DFT results

With DFT-r2SCAN, we obtain for SrCaRhH6 in F-43m a r2SCAN resistivity of a square wire of width 8 nm at room temperature of 47.1 μΩ-cm.

With r²SCAN+rVV10, we obtain for trigonal SrPb$_2$Se$_3$ in P$\bar{3}$m1 a magnetization M of 0.0 Bohr magnetons per atom.

Calculations on Be2SiO4 in R-3 (temperature: 300, bands: hse06, carriers: holes, doping: 19) with AMSET (r²SCAN's bands fitted to HSE06's, with spin-orbit coupling) yield an AMSET hole drift mobility at room temperature of 40 cm² V⁻¹ s⁻¹, a μ$_h$ (AMSET, 300 K, second-best axis) of 46 cm² V⁻¹ s⁻¹, a Fröhlich scattering fraction for holes in the impurity-free crystal at room temperature of 83 %, a hole drift mobility μ computed using AMSET at a carrier density of 10¹⁹ cm⁻³ and 300 K of 7 cm² V⁻¹ s⁻¹, an electrical conductivity σ computed with AMSET for 10¹⁹ cm⁻³ hole doping at room temperature of 11 S/cm and an AMSET-predicted Seebeck coefficient α at n$_h$ = 10¹⁹ cm⁻³ and T = 300 K of 489 uV/K.

With PBEsol, quasi-harmonic to first order, we obtain for cubic Ba$_2$HgBi in Fm$\bar{3}$m an orientationally averaged linear TEC α at room temperature (GGA-PBEsol) of 19.9 ×10⁻⁶ K⁻¹, a Grüneisen γ (PBEsol, 300 K) of 1.49 and an α$_V$ B$_T$ (300 K, PBEsol) of 1.72 MPa/K.